Calculated properties

- bare NiSi(010), in the setting Pnma, whose b is the shortest axis, Cl atom (in Cl2Ga; bonded to Ga, and to Ni of the surface) of reacted GaCl3 (split into Cl2Ga (on Ni and Si) and Cl (on Si)), coverage 0.89 per nm²: PBEsol ΔSCF on r2SCAN+rVV10 geometries (remark: its lab check passed, but had no case like this; the thin slab distorts; the surface is metastable, as it has a lower form; other products may be lower) Cl 2p3/2 binding energy (referenced to the Fermi level, calibrated to one measured line) 198.09 eV
- α-cristobalite SiO2(101) with 4.9 Si-CH3 per nm², Cl atom (bonded to Al) of intact adsorbed AlMe2Cl, coverage 0.61 per nm²: HSE06 ΔSCF on r2SCAN+rVV10 geometries (remark: its lab check passed, but had no case like this) Cl 2p3/2 core ionization energy (relative to the vacuum level of the surface with no adsorbate, calibrated using one experimental peak) 203.26 eV
- pristine Ru(0001), Cl atom (bonded to W, and to Ru of the surface; one of 2 alike) of intact adsorbed WCl5, coverage 0.99 per nm²: r2SCAN ΔSCF on r2SCAN+rVV10 geometries (remark: its lab check passed, but had no case like this; at best metastable, as a reacted form is lower) Cl 2p3/2 binding energy (referenced to the Fermi level, calibrated to one measured line) 198.85 eV
- hydroxylated monoclinic HfO2(001), with 7.6 bridging OH per nm², Cl atom (in Cl4Ta; bonded to Ta; accepting an H bond from O) of the adsorbed product of the step O-H* + TaCl5 → O-TaCl4* + HCl, coverage 0.95 per nm²: PBEsol ΔSCF on r2SCAN+rVV10 geometries (remark: its lab check passed, but had no case like this; the product may have lower forms) Cl 2p3/2 core ionization energy (relative to the vacuum level of the surface with no adsorbate, calibrated using one experimental peak) 203.23 eV
- Si(100)-p(2×2) (clean, buckled dimers), Cl atom (bonded to Si of the surface; 1.6 Å above the adsorbate-free surface's top heavy atom) of reacted InCl3 (split into In (on Si) and 3 × Cl (on Si)), coverage 0.85 per nm²: r2SCAN ΔSCF on r2SCAN+rVV10 geometries (remark: its lab check passed, but had no case like this; other products may be lower) Cl 2p3/2 core ionization energy (relative to the vacuum level of the surface with no adsorbate, calibrated using one experimental peak) 203.74 eV
- Mo(110), with half a layer of O in threefold hollows (2×1), Cl atom (in Cl3Ti; bonded to Ti) of the adsorbed product of the step TiCl4 → TiCl3* + Cl*, coverage 0.89 per nm²: RPBE ΔSCF on r2SCAN+rVV10 geometries (remark: its lab check passed, but had no case like this; the product may have lower forms) Cl 2p3/2 binding energy (referenced to the Fermi level, calibrated to one measured line) 198.38 eV
- TiN(111) with a complete NH monolayer at the would-be N positions, Cl atom (in ClMoO2; bonded to Mo; accepting 2 H bonds from N) of the adsorbed product of the step N-H* + MoO2Cl2 → N-MoO2Cl* + HCl, coverage 1.08 per nm²: PBEsol ΔSCF on r2SCAN+rVV10 geometries (remark: its lab check passed, but had no case like this; an idealized termination; the product may have lower forms) Cl 2p3/2 binding energy (referenced to the Fermi level, calibrated to one measured line) 199.54 eV
- pristine RuAl(110), Cl atom (bonded to 2 Ru and Al of the surface) of reacted SiMe3Cl (split into C2H6Si (on Ru), CH3 (on Ru) and Cl (on Al and Ru)), coverage 1.00 per nm²: RPBE ΔSCF on r2SCAN+rVV10 geometries (remark: its lab check passed, but had no case like this; other products may be lower) Cl 2p3/2 binding energy (referenced to the Fermi level, calibrated to one measured line) 198.89 eV
- clean Si-Co-Si trilayer-terminated CoSi2(111), Cl atom (bonded to Hf; one of 2 alike) of intact adsorbed HfCl4, coverage 0.91 per nm²: RPBE ΔSCF on r2SCAN+rVV10 geometries (remark: its lab check passed, but had no case like this; at best metastable, as a reacted form is lower) Cl 2p3/2 binding energy (referenced to the Fermi level, calibrated to one measured line) 198.30 eV
- amorphous Al2O3 with a surface OH density of 7.2 nm⁻², Cl atom (in Cl3Hf; bonded to Hf; Cl-Hf 2.36 Å) of the adsorbed product of the step O-H* + HfCl4 → O-HfCl3* + HCl, coverage 0.90 per nm²: PBEsol ΔSCF on r2SCAN+rVV10 geometries (remark: its lab check passed, but had no case like this; one small patch, and a learned potential made the glass; the surface is metastable, as it has a lower form; the product may have lower forms) Cl 2p3/2 core ionization energy (relative to the vacuum level of the surface with no adsorbate, calibrated using one experimental peak) 203.32 eV
- bare amorphous InGaZnO4, Cl atom (bonded to Si, and to In of the surface) of intact adsorbed Si2Cl6, coverage 0.86 per nm²: r2SCAN ΔSCF on r2SCAN+rVV10 geometries (remark: its lab check passed, but had no case like this; one small patch, and a learned potential made the glass; at best metastable, as a reacted form is lower) Cl 2p3/2 core ionization energy (relative to the vacuum level of the surface with no adsorbate, calibrated using one experimental peak) 205.83 eV
- pristine Cu(111), Cl atom (bonded to Al) of intact adsorbed AlCl3, coverage 1.14 per nm²: r2SCAN ΔSCF on r2SCAN+rVV10 geometries (remark: its lab check passed, but had no case like this) Cl 2p3/2 binding energy (referenced to the Fermi level, calibrated to one measured line) 198.42 eV
- clean C54-TiSi2(001) slab, Cl atom (bonded to Al, and to Ti of the surface; one of 3 alike) of intact adsorbed AlCl3, coverage 0.64 per nm²: r2SCAN ΔSCF on r2SCAN+rVV10 geometries (remark: its lab check passed, but had no case like this; the thin slab distorts; the surface is metastable, as it has a lower form; at best metastable, as a reacted form is lower; a bond of the surface opens) Cl 2p3/2 binding energy (referenced to the Fermi level, calibrated to one measured line) 199.28 eV
- pristine MgO(100), Cl atom (bonded to Mg of the surface) of reacted SiMe3Cl (split into C3H9Si (on O) and Cl (on Mg)), coverage 0.71 per nm²: PBEsol ΔSCF on r2SCAN+rVV10 geometries (remark: its lab check passed, but had no case like this; other products may be lower) Cl 2p3/2 core ionization energy (relative to the vacuum level of the surface with no adsorbate, calibrated using one experimental peak) 201.26 eV
- bare (-111) surface of monoclinic ZrO2, Cl atom (bonded to 2 Zr of the surface) of reacted SiCl4 (split into Cl3Si (on O and Zr) and Cl (on Zr)), coverage 0.75 per nm²: r2SCAN ΔSCF on r2SCAN+rVV10 geometries (remark: its lab check passed, but had no case like this; other products may be lower) Cl 2p3/2 core ionization energy (relative to the vacuum level of the surface with no adsorbate, calibrated using one experimental peak) 203.27 eV
- pristine Rh(111), Cl atom (in AlCl2; bonded to Al, and to Rh of the surface) of reacted AlCl3 (split into AlCl2 (on Rh) and Cl (on Rh)), coverage 1.01 per nm²: r2SCAN ΔSCF on r2SCAN+rVV10 geometries (remark: its lab check passed, but had no case like this; other products may be lower) Cl 2p3/2 binding energy (referenced to the Fermi level, calibrated to one measured line) 198.55 eV